formula, case, theory, remark, vibrational frequency below which modes carry 50% of the phonon heat flux [THz], Λ_ph at 50% cumulative κ_ph [nm]
zincblende Ge₀.₅Si₀.₅, "W at an interstitial site, chemically ordered cell with 1 × 10²⁰ neutral defects per cm³, at 300 K within the relaxation time approximation", HSE06 (partly with r²SCAN force constants) + T-matrix and Boltzmann transport, "the same calculation in r2SCAN missed its lab check; from a small supercell, whose images affect the defect strongly; the real, disordered material conducts heat much less well", 1.2, 840